Q: What does DFT (r2SCAN) give for a manganese substitutional on cobalt (Mn_{Co}) in Ti2MoCo in P4/mmm, no. 123 (site fraction 1/8)?
A: The density of electronic states g(E) within roughly 0.4 eV on either side of the Fermi level is 0.825 states/eV per atom, the spin polarization around the Fermi energy is 3.72 %, the M_tot per cell is 4.438 μ_B and the highest spin magnetic moment among all atomic sites is 3.364 μ_B.

Task: estimate the WC result for the (110) face of Mg5AgSn4 in P4/mmm, no. 123 (thickness t = 9.4 Å).
Answer: work function 3.91 eV

Task: estimate the MS1 result for the (11-20) face of SrAuP in P-6m2, no. 187 (thickness t = 8.5 Å).
Answer: CBM depth below vacuum 3.04 eV

Task: estimate the SOGGA result for the (101) face of Au2Sn in I4/mmm, no. 139 (thickness t = 13.6 Å).
Answer: work function 4.32 eV

Q: What does rVV10 give for TaW3S2Se6 in P-6m2, no. 187?
A: The bulk modulus K is 52 GPa.

Q: What does r²SCAN+rVV10 give for a ruthenium substitutional on nickel (Ru_{Ni}) in CuAl2-type Ta2Ni (site fraction 1/8)?
A: The substitution energy is 0.24 eV.

Q: What does vdW-DF3-opt1 give for Nb2Mo6C3N5 in P3m1, no. 156 (remark: doubtful: it includes the strain energy of another functional's geometry)?
A: The ΔHf is -0.60 eV atom⁻¹.

Q: What does N12 give for a neutral iridium vacancy (V_{Ir}) (4-fold site) in Mg2Ir5CoB2 in P4/mbm, no. 127 (40-atom supercell)?
A: The density of electronic states g(E) within roughly 0.4 eV on either side of the Fermi level is 0.608 states/eV per atom, the spin polarization around the Fermi energy is -27.61 %, the M_tot per cell is 8.654 μ_B and the highest spin magnetic moment among all atomic sites is 1.658 μ_B.

Q: What does optB88-vdW give for the (101) face of WPtAu in P4/nmm, no. 129 (thickness t = 8.1 Å)?
A: The density of electronic states g(E) within roughly 0.2 eV on either side of the Fermi level is 0.634 states/eV per atom.

Task: estimate the DFT (r2SCAN) result for Ag2ZnF5 in Cmcm.
Answer: cell volume per atom 15.4 Å³ per atom

Task: estimate the hybrid DFT (HSE06) result for Fe5Co4Pd in P4/m, no. 83 (remark: doubtful: it includes the strain energy of another functional's geometry).
Answer: ΔHf -0.38 eV atom⁻¹

Q: What does DFT (r2SCAN) give for Nb substituting for Ta in ZrTaIr2Si2 in P21/m (1 in 4)?
A: The substitution energy is -0.20 eV.

Q: What does MEAM (force field) give for the (10-11) face of Pt3Al2 in P6_3/mmc, no. 194 (thickness t = 8.8 Å)?
A: The E_surf is 1.33 J/m².

Q: What does DFT (r2SCAN) give for a neutral titanium vacancy (Vac_{Ti}) (site 2 of 2) in Ti3VO8 in Immm, no. 71 (36-atom supercell)?
A: The density of electronic states g(E) within roughly 0.4 eV on either side of the Fermi level is 0.265 states/eV per atom, the M_tot per cell is 0.001 μ_B and the highest spin magnetic moment among all atomic sites is 0.000 μ_B.

Task: estimate the DFT-PBEsol result for K5LiSbAs in R3m, no. 160.
Answer: bulk modulus K 15 GPa

Q: What does DFT-PBEsol give for the (100) face of Sr2Ag2Ga in C2/c, no. 15 (thickness t = 5.0 Å)?
A: The E_surf is 0.63 J/m².

Q: What does DFT (LDA) give for GeBiTe3 in P2_1/m, no. 11?
A: The calculated electronic band gap is 0.00 eV.

Task: estimate the hybrid DFT (HSE06) result for the (100) face of rubidium monouranate in I4/mmm, no. 139 (thickness t = 8.7 Å).
Answer: VBM depth below vacuum 4.50 eV

Q: What does DD-r²SCANH give for Gd3AlO6 in Cmc2_1, no. 36?
A: The calculated largest gap near EF is 6.575 eV, the calculated HOMO-LUMO gap is 6.575 eV and the highest spin magnetic moment among all atomic sites is 6.951 μ_B.

Q: What does SevenNet-l3i5 (machine-learned potential) give for LuCu2Si2 in I4/mmm, no. 139?
A: The cell volume per atom is 15.3 Å³ per atom.

Q: What does HSE12s+SOC give for the (010) face of LaCoC in P2_1/c, no. 14 (thickness t = 6.2 Å) (remark: doubtful: it includes the strain energy of another functional's geometry)?
A: The E_surf is 1.14 J/m².

Task: estimate the hybrid DFT (HSE06) result for the (10-10) face of PtAgBi2 in P-3m1, no. 164 (thickness t = 11.5 Å) (remark: doubtful: it includes the strain energy of another functional's geometry).
Answer: E_surf 0.60 J/m²

Task: estimate the DFT-PBEsol result for Fe6PtPdNi4 in P4mm, no. 99.
Answer: bulk modulus K 217 GPa

Task: estimate the r²SCAN+D3(BJ)-ATM result for Mo2As2P in Imm2, no. 44.
Answer: density of electronic states g(E) within roughly 0.4 eV on either side of the Fermi level 0.244 states/eV per atom

Task: estimate the PBEsol+D3(BJ) result for a neutral oxygen vacancy (V_{O}) (site 2 of 2) in Mg2AlBiO6 in R3, no. 146 (40-atom supercell).
Answer: calculated largest gap near EF 1.369 eV and calculated HOMO-LUMO gap 1.046 eV

Task: estimate the r²SCAN+D3(BJ) result for an atomically thin sheet of W2Mo3S9Se in Cm, no. 8 (number of layers: 1).
Answer: cleavage energy 0.45 J/m²

Task: estimate the optPBE-vdW result for a palladium substitutional on copper (Pd_{Cu}) in delafossite LaCuO2 in R-3m, no. 166 (site fraction 1/8).
Answer: substitution energy 1.50 eV

Q: What does DFT (r2SCAN) give for Pt4Mg5Ga in C2/m, no. 12?
A: The cell volume per atom is 18.0 Å³ per atom.

Q: What does DFT (LDA) give for the (110) face of NiCuAl2 in Fm-3m, no. 225 (thickness t = 8.2 Å)?
A: The work function is 4.91 eV.

Q: What does hybrid DFT (HSE06) give for the (311) face of Ni3In in Pm-3m, no. 221 (thickness t = 6.7 Å) (remark: doubtful)?
A: The work function is 4.30 eV.

Task: estimate the sX-LDA result for the (100) face of sodium carbodiimide in C2/m, no. 12 (thickness t = 11.8 Å).
Answer: calculated minimum direct band gap 3.144 eV

Q: What does SCAN+rVV10 give for a thin (001)-oriented layer of NiHfAs2 (~13 Å thick, indexed on the ordered crystal's axes, outermost As replaced by Sb)?
A: The density of electronic states g(E) within roughly 0.2 eV on either side of the Fermi level is 0.395 states/eV per atom.